First-principles data

Within SevenNet-0 (machine-learned potential), SnLa$_2$BaO$_6$ (space group P2$_1$/c) (remark: without LO-TO splitting) is found to have an ω$_{max}$(Γ) of 571 cm^-1.